Calculated properties

When the reaction MoI3* → MoI2* + I* on Mo(321) is calculated with harmonic transition-state theory on r²SCAN+rVV10//rev-vdW-DF2 (remark: the same calculation in rev-vdW-DF2 missed its lab check on barriers), the log₁₀(k_−1/s⁻¹), reverse step, per site with θ = 1 for each reacting adsorbate, T = 300 °C is 9.3. We ran RPBE//r²SCAN+rVV10 on the etch step (*Si)2(*SiH)Si(OCH3) + H2O(g) → (*Si)2Si(OCH3)(OH) + *SiH2 (H2O breaking the Si-Si dimer bond) on Si(100)-2×1 with the dangling bond of every dimer atom saturated by one H (in-plane cell area of 1.18 nm²) (remark: r2SCAN+rVV10 missed its lab check on barriers) and found that its energy barrier from the adsorbed reactants to the transition state is 1.58 eV, its transition-state energy minus the sum of the isolated reactant energies is 1.58 eV and its activation energy of the reverse reaction is 1.92 eV. We ran PBE0-D3(BJ)//ωB97X-D3(BJ) on the gas-phase dissociative ionization e⁻ + Ru(allyl)2(cod) → Ru(allyl)2⁺ + cod + 2 e⁻ (cod: 1,5-cyclooctadiene) (remark: not checked against measurements) and found that its 0 K thermochemical limit for the reaction is 8.83 eV. When a surface O atom (bonded to Si, and to Zr of the adsorbate; 0.3 Å below the adsorbate-free surface's top heavy atom) beside the adsorbed product of the step O-SiMe3* + ZrCl4 → O-ZrCl3* + SiMe3Cl (earlier: SiMe3(NMe2) binds at O-H and loses NMe2 as HNMe2) on (101) surface of α-cristobalite SiO2 with a single-silanol density of 4.9 nm⁻² (coverage = 0.61/nm2) is calculated with r²SCAN+rVV10 (remark: the product may have lower forms), the d_O-Si is 1.62 Å and the distance from surface O to the bonded Zr atom of the adsorbate is 1.93 Å. We ran r²SCAN with HSE06 band edges on a copper interstitial defect in alpha-Ga2O3 (remark: a lower state may be missing; less sure for a partly filled d or f shell; the host's gap may be too narrow) and found that its ε(1+/2+) − E_v is 2.75 eV and its E_c − ε(1+/2+) is 1.89 eV. When an oxygen interstitial in C-type Y2O3 (minimum-energy configuration at every charge state) is calculated with DFT (r2SCAN) (remark: not checked against measurements), the ε(0/1+) − E_v is 0.09 eV, the pressure coefficient of the (+1/0) charge transition level with respect to the valence band edge is -8 meV/GPa and the rate of change with pressure of E_C − E_T for the (+1/0) level is 35 meV/GPa. We ran ωB97M-V/SMD//B3LYP-D4 on the second transition state in the aqueous oxidation of the Ge-Si bond of Ge(SiH3)(OH)2-SiH3 (a cluster model of SiGe) by H2O2 with HCl (3 further explicit waters, etchant at 1 mol/L, its parts already together, multistep oxidation; at this point: Ge-O forms, O-O breaks and 2 H transfers) and found that its Wiberg bond order (WBO) of the germanium–silicon bond to the leaving group is 0.13, its net atomic charge of the germanium centre from intrinsic atomic orbitals is 0.59 e, its leaving Si atom charge (IAO) is 0.95 e and its Ge-O Wiberg bond order (forming bond) is 0.26. When a Zn atom (neighbours O at 1.86, 1.91, 1.99 and 2.11 Å; nearest metal In at 2.97 Å; 2.72 Å from the defect) at interstitial H (charge 0; as H on metal; nearest metals Zn at 1.7 Å, Zn at 2.7 Å, Zn at 2.8 Å, Ga at 2.9 Å and Zn at 3.0 Å) in amorphous InGaZnO4 (a-InGaZnO4) is calculated with HSE06 on r²SCAN geometries (remark: a learned potential made the glass; this form is never the stable one in HSE06), the s-projected atomic spin population (PAW sphere) is -0.002 electrons, the p-orbital spin population in the atom's PAW sphere is -0.002 electrons and the d component of the site-projected spin magnetisation (PAW sphere) is 0.001 electrons. When gaseous TiMe is calculated with r²SCAN-D4//PBE0-D3(BJ), the ΔE(BS doublet − quartet) is 46.0 kJ/mol. When the reaction Hf* + 4 F* + 2 Si(CH3)3(OCH3)(g) → Hf vacancy + HfF2(OCH3)2(g) + 2 SiF(CH3)3(g) at a top Hf atom (originally bonded to already come out onto the surface, 6.3 Å from its site, and has 6 F) on m-HfO2(-111) fluorinated to 18.3 F per nm² (rebuilt surface structure, A_cell = 1.31 nm²) is calculated with RPBE//r²SCAN+rVV10 (remark: r2SCAN+rVV10 missed its lab check on which materials etch; the surface has many rebuilt forms, and lower ones may exist; the surface is metastable, as it has a lower form), the total reaction energy per atom removed is 0.72 eV. When a tungsten interstitial defect in baddeleyite-type HfO2 (charge -1, spin 1/2, about C1 symmetry, nucleus: Hf with 7 O at 2.04 to 2.23 Å, 5.24 Å from the atom with the most spin) is calculated with DD-PBE0 on HSE06 geometries (remark: hardly checked against measurements for such a metal; the isotropic part lacks core polarization), the Hf-177 isotropic HFCC is 12.6 MHz and the ¹⁷⁷Hf dipolar HFC A_dip (A∥ = A_iso + 2A_dip) is 1.07 MHz. We ran ωB97M-V//ωB97X-D3(BJ) on the gas-phase fragmentation of AlH(OH2)⁺ to H⁺ and neutral Al(OH2) (remark: not checked against measurements; a structure keeps a stray imaginary mode) and found that its energy of dissociation at 0 K is 9.74 eV.